Simulation summary

Hf(OMe)4 adsorbed on Ru(0001), with a quarter layer of O in hcp hollows (2×2), associative (non-dissociative) adsorption at 0.99 nm⁻²; vdW-DF2; min. d(Hf–O), adsorbate Hf to surface O: 2.21 Å
Hf(OMe)4 adsorbed on hydroxylated anatase TiO2(001), with 4.7 terminal OH per nm², coverage 0.78 per nm², intact; r2SCAN+rVV10 (remark: the real surface's reconstruction is left out); min. d(Hf–O), adsorbate Hf to surface O: 2.12 Å; min. d(O–Ti), adsorbate O to surface Ti: 2.02 Å; maximum change in Hf–O bond length upon adsorption: 0.250 Å; maximum change in C–O bond length upon adsorption: 0.040 Å